GGA-PBEsol predicts that cubic perovskite CaSnO3 [Pm-3m] has a frequency of the lowest Γ-point optical mode (negative values denote imaginary frequencies) of -140.8 cm^-1, a ⟨ε_∞⟩ of 4.183, a direction-averaged n(0) of 2.045 and a birefringence (n_e − n_o) of 0.000. r²SCAN+D4 gives SrBiO₂I [Cmcm] a frequency of the lowest Γ-point optical mode (negative values denote imaginary frequencies) of 57.52 cm^-1, a ⟨ε_∞⟩ of 4.512 and a direction-averaged n(0) of 2.124. PET-OMat-S (machine-learned potential) predicts that SiSn [Fmmm] (-1.2% biaxial strain in the (010) plane) has a frequency of the lowest Γ-point optical mode (negative values denote imaginary frequencies) of 72.40 cm^-1. PET-OMAD-S (machine-learned potential) predicts that tetragonal perovskite PbTiO₃ has a frequency of the lowest Γ-point optical mode (negative values denote imaginary frequencies) of 90.08 cm^-1.